DFT results

Formula; Symmetry; Case; Method; Remark; Result
isolated Fe⁰–Tc⁰ atom pair; -; lowest electronic state found, classical scattering by the repulsive part of the potential, by centre-of-mass energy; scalar-relativistic ωB97M-V; not checked against measurements; "momentum transfer cross-section σmt at a collision energy of 100 eV 3.55 Å²; momentum transfer cross-section σmt at a collision energy of 300 eV 2.33 Å²; momentum transfer cross-section σmt at a collision energy of 1000 eV 1.35 Å²; momentum transfer cross-section σmt at a collision energy of 3000 eV 0.722 Å²"
amorphous InGaZnO4 of low density (5.53 g/cm³); -; O atom (neighbours Ga at 1.85 Å (which has 4 O), Zn at 1.87 Å (3 O), Ga at 2.13 Å (5 O), In at 2.28 Å (6 O)), defect-free, quenched sample 3; r2SCAN ΔSCF; "not checked against measurements; a learned potential made the glass"; oxygen 1s core-level binding energy minus its mean value in the film without defects 0.28 eV
the reaction SiI3OC(CH3)(CHC(CH3)(O))* → SiI2OC(CH3)(CHC(CH3)(O))* + I* on Si-terminated NiSi2(111); -; -; harmonic transition-state theory on r2SCAN+rVV10//rev-vdW-DF2; "the same calculation in rev-vdW-DF2 missed its lab check on barriers; a lower, chelated state may have been missed"; "200 °C forward rate constant, log10(k/s⁻¹) 6.2; 300 °C forward rate constant, log10(k/s⁻¹) 7.4; 400 °C forward rate constant, log10(k/s⁻¹) 8.3"
MoSi2; I4/mmm; Ta substitutional on Mo (Ta_Mo); RPBE on r2SCAN geometries; "not checked against measurements; may not be converged with the cell's size"; dissolution energy of Ta with elemental bulk Ta and Mo as reference states 0.38 eV
gas-phase reaction Si(allyl)Cl3 → SiCl3 + allyl; -; -; PBE0-D3(BJ); not checked against measurements; "bond dissociation enthalpy at 298 K 304.0 kJ/mol; reaction entropy ΔSr (298 K, 1 bar) 169 J/(mol K)"
β-Si3N4(0001) (6.0 OH/nm², 6.0 NH/nm²) after Cl substitution of 6.0 OH/nm²; -; 1.50 nm² cell; r2SCAN+rVV10; "from a provisional projection; the starting surface has a lower form"; "ICOHP_avg,before of retained Si–N back bonds for surface Si that ends up bonded to 1 added Cl -8.18 eV; post-modification mean ICOHP of surviving back bonds to N at surface Si bonded to 1 added Cl -8.18 eV"
a-In–Ga–Zn–O with cation ratio In:Ga:Zn = 4:2:3; -; "Zn atom (bonded to 5 O; to 4 O without the defect; 2.40 Å from the defect) at interstitial H (charge -1; as a hydroxyl; nearest metals Zn at 2.4 Å, Zn at 2.4 Å, Ga at 2.5 Å, Zn at 2.6 Å and Ga at 2.8 Å)"; r2SCAN; "such values missed their lab check; a learned potential made the glass; it may ionize in a larger cell; metals trap two of the electrons, and in HSE06 such forms are almost never as stable as charge +1"; "QCC C_Q for Zn-67 20.2 MHz; asymmetry parameter of the nuclear quadrupole interaction 0.78"
the reaction SiBrCH3* → CH3* + SiBr* on Si-terminated NbSi2(10-12); -; -; harmonic transition-state theory on optB88-vdW//rev-vdW-DF2; the same calculation in rev-vdW-DF2 missed its lab check on barriers; "200 °C forward rate constant, log10(k/s⁻¹) -0.1; 300 °C forward rate constant, log10(k/s⁻¹) 2.1; 400 °C forward rate constant, log10(k/s⁻¹) 3.6; log10 of the backward rate constant in site⁻¹ s⁻¹ at 300 °C and unit coverages -1.3"
Ir; Fm-3m; isolated 0.67 nm thick (111) slab, 3 atomic layers, with 7.8 Cl atoms/nm² adsorbed in an ordered layer on the top face; RPBE on rescaled r2SCAN geometries; -; Fermi-level DOS normalized per conductor atom 1.23 states/(eV atom)
amorphous TiO2 with 4.1×10¹⁴ OH/cm²; -; "reaction O-H* + HfCl4 → O-HfCl3* + HCl at a full inhibitor layer of acetic acid (bound by AcOH + OH* → C2H3O2* + H2O; 4.1 per nm²), less one molecule per cell,, 1.46 nm² cell, gas at 10 Pa"; transition-state theory on ωB97M-V//r2SCAN+rVV10; "not checked against measurements; one patch of a glass that a learned potential made; with estimated vibrations"; "activation energy for reaction out of the adsorbed state from the Arrhenius equation at 250 °C 0.68 eV; log k (base 10, k in s⁻¹) for the surface reaction from the adsorbed state at 250 °C 6.5; decadic logarithm of the reverse reaction rate constant, k in s⁻¹, at 250 °C 11.2; kB T² d ln k_des/dT for the gaseous product at 250 °C 0.30 eV; decadic logarithm of the rate constant for release of the gaseous product from the surface in s⁻¹ at 250 °C 12.9; log10 of the reaction probability per impingement at T = 250 °C 0.0"
gas-phase dissociative electron attachment e⁻ + GaMe → Ga⁻ + CH3; -; -; ωB97M-V//ωB97X-D3(BJ); "not checked against measurements; an atom's spin-orbit lowering may be too small"; thermochemical threshold Eth(0 K) 2.49 eV
the hcp Ru(0001) / bcc Mo(001) junction; -; listed from the bottom up, matched at 5:3 surface cells, strained by up to 2.6%, each crystal's close-packed rows turned from the last one's by 14°; PBEsol + Landauer transport; "the same calculation in r2SCAN missed its lab check; an idealized interface; a lower structure may exist"; "resistance-area product 1.01 fΩ m²; average reflection probability R for electrons incident from the lower Ru side 65.5 %; ⟨R⟩ for electrons impinging from the top Mo lead 53.4 %; Landauer conductance per unit cross-sectional area 0.5897 ×10¹⁵ S/m²"